First-principles data

Task: estimate the r2SCAN result for a free-standing 0.64 nm diameter [0001] nanowire of Os (P63/mmc) (10 atoms per repeat, 300 K, current along the wire) (remark: not checked against measurements; magnetic here, unlike the bulk, perhaps spuriously; functionals differ widely on its moments).
Answer: ballistic Landauer conductance at μ − EF = -0.2 eV 6.16 G₀, ballistic Landauer conductance at μ − EF = -0.1 eV 6.09 G₀, ballistic Landauer conductance at μ − EF = +0.1 eV 5.17 G₀ and ballistic Landauer conductance at μ − EF = +0.2 eV 5.74 G₀

Q: What does r2SCAN give for a free-standing 1.22 nm diameter [111] nanowire of Ir (Fm-3m) (55 atoms per repeat, 300 K, current along the wire) (remark: not checked against measurements)?
A: The ballistic conductance is 9.87 G₀, the ballistic conductance per unit cross-sectional area is 0.649 ×10¹⁵ S/m², the Sharvin conductance per unit area relative to the bulk value is 0.344 and the σ/σ_bulk (same constant τ) is 0.0952.

Q: What does r2SCAN give for a free-standing 0.85 nm diameter [100] nanowire of TiAl (P4/mmm) (indices of the four-atom cell, 14 atoms per repeat, as Al7Ti7, 300 K, current along the wire) (remark: not checked against measurements; magnetic here, unlike the bulk, perhaps spuriously)?
A: The ballistic Landauer conductance at μ − EF = -0.2 eV is 1.58 G₀, the ballistic Landauer conductance at μ − EF = -0.1 eV is 1.80 G₀, the ballistic Landauer conductance at μ − EF = +0.1 eV is 2.62 G₀ and the ballistic Landauer conductance at μ − EF = +0.2 eV is 2.13 G₀.

Task: estimate the RPBE on rescaled r2SCAN geometries result for an isolated [010] wire in vacuum, 1.28 nm in diameter, of NiSi (nickel monosilicide) (Pnma) (36 atoms per repeat, as Ni18Si18, 300 K, current along the wire) (remark: not checked against measurements).
Answer: ballistic conductance 8.32 G₀, ballistic conductance per unit cross-sectional area 0.487 ×10¹⁵ S/m², Sharvin conductance per unit area relative to the bulk value 0.865 and σ/σ_bulk (same constant τ) 0.498

Q: What does r2SCAN give for an isolated [110] wire in vacuum, 0.81 nm in diameter, of Rh (metallic rhodium) (Fm-3m) (10 atoms per repeat, 300 K, current along the wire) (remark: not checked against measurements; magnetic here, unlike the bulk, perhaps spuriously; functionals differ widely on its moments; a lower magnetic state may have been missed)?
A: The ballistic Landauer conductance at μ − EF = -0.2 eV is 10.5 G₀, the ballistic Landauer conductance at μ − EF = -0.1 eV is 9.50 G₀, the ballistic Landauer conductance at μ − EF = +0.1 eV is 9.94 G₀ and the ballistic Landauer conductance at μ − EF = +0.2 eV is 9.79 G₀.

Task: estimate the PBEsol + non-self-consistent spin-orbit coupling on rescaled r2SCAN geometries result for an isolated [110] wire in vacuum, 0.63 nm in diameter, of Ta (elemental tantalum) (Im-3m) (8 atoms per repeat, 300 K, current along the wire) (remark: not checked against measurements; functionals differ widely on its moments; its moments gain little, and may vanish with more k-points).
Answer: ballistic Landauer conductance at μ − EF = -0.2 eV 5.30 G₀, ballistic Landauer conductance at μ − EF = -0.1 eV 5.74 G₀, ballistic Landauer conductance at μ − EF = +0.1 eV 4.03 G₀ and ballistic Landauer conductance at μ − EF = +0.2 eV 3.85 G₀

Task: estimate the RPBE on rescaled r2SCAN geometries result for a free-standing 0.83 nm diameter [100] nanowire of TiN (Fm-3m) (24 atoms per repeat, as Ti12N12, 300 K, current along the wire) (remark: not checked against measurements).
Answer: ballistic Landauer conductance at μ − EF = -0.2 eV 6.52 G₀, ballistic Landauer conductance at μ − EF = -0.1 eV 7.46 G₀, ballistic Landauer conductance at μ − EF = +0.1 eV 7.99 G₀ and ballistic Landauer conductance at μ − EF = +0.2 eV 7.98 G₀

Task: estimate the r2SCAN result for an isolated [110] wire in vacuum, 0.48 nm in diameter, of WSi₂ (tungsten silicide) (I4/mmm) (6 atoms per repeat, as W2Si4, 300 K, current along the wire) (remark: not checked against measurements; partly reconstructed from the ideal cut; magnetic here, unlike the bulk, perhaps spuriously; another spin state competes).
Answer: ballistic conductance 1.67 G₀, ballistic conductance per unit cross-sectional area 0.729 ×10¹⁵ S/m², Sharvin conductance per unit area relative to the bulk value 5.56, σ/σ_bulk (same constant τ) 5.65 and relative contribution of the higher-conductance spin channel to the ballistic conductance 90 %

Q: What does PBEsol + non-self-consistent spin-orbit coupling on rescaled r2SCAN geometries give for an isolated [100] wire in vacuum, 0.55 nm in diameter, of PtAl intermetallic (P2₁3) (8 atoms per repeat, as Al4Pt4, 300 K, current along the wire) (remark: not checked against measurements; partly reconstructed from the ideal cut)?
A: The ballistic Landauer conductance at μ − EF = -0.2 eV is 2.24 G₀, the ballistic Landauer conductance at μ − EF = -0.1 eV is 3.57 G₀, the ballistic Landauer conductance at μ − EF = +0.1 eV is 3.25 G₀ and the ballistic Landauer conductance at μ − EF = +0.2 eV is 3.89 G₀.

Task: estimate the r2SCAN result for an isolated [100] wire in vacuum, 0.44 nm in diameter, of TaAs (tantalum monoarsenide) (I4₁md) (3 atoms per repeat, as TaAs2, 300 K, current along the wire) (remark: not checked against measurements; the relaxation wasn't fully converged; magnetic here, unlike the bulk, perhaps spuriously).
Answer: ballistic conductance 1.99 G₀, ballistic conductance per unit cross-sectional area 1.02 ×10¹⁵ S/m², Sharvin conductance per unit area relative to the bulk value 24.9, σ/σ_bulk (same constant τ) 26.8 and G↑/(G↑ + G↓) in the ballistic limit (↑ = majority spin) 100 %

Q: What does r2SCAN give for an isolated [0001] wire in vacuum, 0.96 nm in diameter, of MoP (molybdenum monophosphide) (P-6m2) (16 atoms per repeat, as Mo8P8, 300 K, current along the wire) (remark: not checked against measurements; magnetic here, unlike the bulk, perhaps spuriously; functionals differ widely on its moments)?
A: The ballistic conductance is 3.54 G₀, the ballistic conductance per unit cross-sectional area is 0.378 ×10¹⁵ S/m², the Sharvin conductance per unit area relative to the bulk value is 0.514, the σ/σ_bulk (same constant τ) is 0.291 and the G↑/(G↑ + G↓) in the ballistic limit (↑ = majority spin) is 68 %.

Q: What does PBEsol + non-self-consistent spin-orbit coupling give for an isolated [110] wire in vacuum, 0.98 nm in diameter, of Pt (platinum) (Fm-3m) (14 atoms per repeat, 300 K, current along the wire) (remark: not checked against measurements)?
A: The ballistic Landauer conductance at μ − EF = -0.2 eV is 12.4 G₀, the ballistic Landauer conductance at μ − EF = -0.1 eV is 13.0 G₀, the ballistic Landauer conductance at μ − EF = +0.1 eV is 13.0 G₀ and the ballistic Landauer conductance at μ − EF = +0.2 eV is 12.8 G₀.

Q: What does PBEsol + non-self-consistent spin-orbit coupling on rescaled r2SCAN geometries give for an isolated [111] wire in vacuum, 0.94 nm in diameter, of W (wolfram) (Im-3m) (12 atoms per repeat, 300 K, current along the wire) (remark: not checked against measurements)?
A: The ballistic Landauer conductance at μ − EF = -0.2 eV is 10.7 G₀, the ballistic Landauer conductance at μ − EF = -0.1 eV is 10.6 G₀, the ballistic Landauer conductance at μ − EF = +0.1 eV is 11.6 G₀ and the ballistic Landauer conductance at μ − EF = +0.2 eV is 12.0 G₀.

Q: What does PBEsol on rescaled r2SCAN geometries give for an isolated [001] wire in vacuum, 1.02 nm in diameter, of MoSi₂ (moly disilicide) (I4/mmm) (48 atoms per repeat, as Mo16Si32, 300 K, current along the wire) (remark: not checked against measurements; the k-mesh may miscount a channel)?
A: The ballistic Landauer conductance at μ − EF = -0.2 eV is 7.58 G₀, the ballistic Landauer conductance at μ − EF = -0.1 eV is 5.89 G₀, the ballistic Landauer conductance at μ − EF = +0.1 eV is 4.02 G₀ and the ballistic Landauer conductance at μ − EF = +0.2 eV is 4.27 G₀.

Task: estimate the RPBE on rescaled r2SCAN geometries result for an isolated [100] wire in vacuum, 0.95 nm in diameter, of TiSi₂ (titanium disilicide) (Fddd) (with a the shortest axis and c the longest, 24 atoms per repeat, as Ti8Si16, 300 K, current along the wire) (remark: not checked against measurements; partly reconstructed from the ideal cut; functionals differ widely on its moments; its moments gain little, and may vanish with more k-points).
Answer: ballistic conductance 2.75 G₀, ballistic conductance per unit cross-sectional area 0.297 ×10¹⁵ S/m², Sharvin conductance per unit area relative to the bulk value 0.449, σ/σ_bulk (same constant τ) 0.132 and G↑/(G↑ + G↓) in the ballistic limit (↑ = majority spin) 53 %

Q: What does PBEsol on rescaled r2SCAN geometries give for an isolated [100] wire in vacuum, 1.16 nm in diameter, of RhAl (rhodium aluminide) (Pm-3m) (24 atoms per repeat, as Al12Rh12, 300 K, current along the wire) (remark: not checked against measurements)?
A: The ballistic Landauer conductance at μ − EF = -0.2 eV is 10.3 G₀, the ballistic Landauer conductance at μ − EF = -0.1 eV is 11.5 G₀, the ballistic Landauer conductance at μ − EF = +0.1 eV is 9.26 G₀ and the ballistic Landauer conductance at μ − EF = +0.2 eV is 9.00 G₀.